Computed values

At the DFT (r2SCAN) level, Nb2MoGa2 (space group P4/mbm) shows a volume of 16.1 Å³ per atom.
At the DFT (r2SCAN) level, PdAlF6 (space group P-1) shows a volume of 11.5 Å³ per atom.
At the r²SCAN+rVV10 level, KNaLa2Br8 (space group P2/m) shows a volume of 36.3 Å³ per atom.
At the r²SCAN+rVV10 level, TlCeAuSe3 (space group Cmcm) shows a volume of 26.5 Å³ per atom.
According to r²SCAN+rVV10, InAlSe2 (space group Cm) has a volume of 26.5 Å³ per atom.
According to DFT (r2SCAN), Y3Cu3Al8 (space group Immm) has a volume of 18.1 Å³ per atom.
According to DFT (r2SCAN), Ta2Nb5Ga (space group I4/mmm) has a volume of 17.8 Å³ per atom.
At the r²SCAN+rVV10 level, C7H9FO2 (space group C2/c) shows a volume of 8.7 Å³ per atom.